Calculated properties

According to r2SCAN+rVV10, the (021) surface of CoC₄N₂H₄Cl₂ [Cmmm] (0.5 Cl (out of C₂Cl) termination above 2 H, C₂Cl₀.₅ (out of C₂Cl) and CoN₂, from the bulk band edges) has an E_vac − E_CBM of 4.5 eV.
At the r2SCAN+U level, the (110) surface of strontium manganese titanium oxide Sr₂MnTiO₆ [Fm3̄m] (a half layer of O termination above Sr₂MnTiO₂, from the bulk band edges) shows an E_vac − E_CBM of 4.9 eV.
At the HSE06 level, the (111̄) surface of potassium titanium sulfide K₄Ti₃S₁₄ [C2/c] (K termination above S, from the bulk band edges) shows an E_vac − E_CBM of 2.7 eV.
According to HSE06, the (110) surface of stannite ZnCu₂SiTe₄ [I4̄2m] (ZnSiTe₂ termination above Cu₂Te₂, from the bulk band edges) has an E_vac − E_CBM of 4.1 eV.
According to HSE06, the (001) surface of AgAuF4 [I4/mcm] (ending in half a plane of Ag over 2 F, from the bulk band edges) has an E_vac − E_CBM of 4.1 eV.
According to HSE06, the (001) surface of Al₂MnSe₃S [P1] (a half layer of Al termination above SeS, from the bulk band edges) has an E_vac − E_CBM of 4.3 eV.
At the r2SCAN+rVV10 level, the (131) surface of magnesium tin telluride MgSn₅Te₆ [C2/m] (Te termination above MgSn₅Te₄, from the bulk band edges) shows an E_vac − E_CBM of 3.8 eV.
According to HSE06, the (201̄) surface of MgCa₂Li₄Si₂N₆ [C2/m] (Li₂Si termination above 2 N, from the bulk band edges) has an E_vac − E_CBM of -0.8 eV.
At the HSE06 level, the (223̄) surface of calcium tungsten oxide Ca₂W₃O₈ [Cm] (WO₂ (out of Ca₂W₃O₈) termination above Ca₂W₂O₆ (out of Ca₂W₃O₈) and Ca₂W₃O₈, from the bulk band edges) shows an E_vac − E_CBM of 2.7 eV.
At the r2SCAN+rVV10 level, the (001) surface of barium indium phosphide Ba₂In₅P₅ [Pnma] (P termination above In, from the bulk band edges) shows an E_vac − E_CBM of 4.0 eV.
According to r2SCAN, the (001) surface of scheelite-type CaMoO4 [I41/a] (ending in 2 O over CaMo, from the bulk band edges) has an E_vac − E_CBM of 4.0 eV.
According to r2SCAN, the (100) surface of orthorhombic BeSiN₂ (BeSiN₂ termination above BeSiN₂, from the bulk band edges) has an E_vac − E_CBM of 1.1 eV.
At the r2SCAN level, the (311) surface of calcium bismuth oxide Ca₂BiO₄ [Fd3̄m] (O (out of 4 O) termination above a half layer of Ca, 3 O (out of 4 O) and Bi, from the bulk band edges) shows an E_vac − E_CBM of 4.1 eV.
At the HSE06 level, the (001) surface of sodium silver fluoride NaAgF₄ [I4/mcm] (a half layer of Ag termination above 2 F, from the bulk band edges) shows an E_vac − E_CBM of 6.9 eV.
According to HSE06, the (111) surface of FeGa3 [P42/mnm] (ending in 2 Ga over Fe, from the bulk band edges) has an E_vac − E_CBM of 3.8 eV.
At the HSE06 level, the (021) surface of MnC₆O₆N₂H₆S₂F₆ [P1̄] (ON termination above F, from the bulk band edges) shows an E_vac − E_CBM of 1.9 eV.